Simulation summary

At the r2SCAN+rVV10 level, In3Sc2YSe6 [C2/m] shows a formation enthalpy of -1.41 eV per atom. At the WC level, Ba3P2O2S6 [P-3m1] (remark: doubtful: it includes the strain energy of another functional's geometry) shows a formation enthalpy of -1.68 eV per atom. According to DFT (r2SCAN), Al3GaInAs5 [R3m] has a formation enthalpy of -0.53 eV per atom. According to DFT (PBEsol), Pd3NiIr4Si4 [I-42m] has a formation enthalpy of -0.42 eV per atom.